Computed values

α-cristobalite SiO<sub>2</sub>(101) with a single-silanol density of 4.9 nm⁻², band of the torsion of OH bonded to Si (one mode per cell) at the reacting site after the step O-HfCl(OH)2* + H2O → O-Hf(OH)3* + HCl (earlier: HfCl4 binds at O-H and loses Cl as HCl, then H2O replaces the grafted group's Cl with OH, releasing HCl (twice)), simulation cell of 1.6 nm²
functional: PBEsol
remark: not checked against measurements; the product may have lower forms; rough, from few k-points
infrared intensity (per cell, summed over both in-plane directions): 150 km/mol